Crystal & Theory & Remark & Log10 of the forward rate constant in s⁻¹ (200 °C, per site at unit coverages) & Log10 of the forward rate constant in s⁻¹ (300 °C, per site at unit coverages) & Log10 of the forward rate constant in s⁻¹ (400 °C, per site at unit coverages) & Log10 of the backward rate constant in s⁻¹ (300 °C, per site at unit coverages) \\
\hline
cyclo[C(C(C)(CH))CCC(CH3)(O)CHCH]_ad + O_ad → cyclo[C(C(C)2)CCC(CH3)(O)CHCH]_ad + OH_ad on the (10-11) surface of Ru & harmonic transition-state theory on optB88-vdW//rev-vdW-DF2 & the same calculation in rev-vdW-DF2 missed its lab check on barriers & -5.7 & -2.4 & 0.0 & 4.9 \\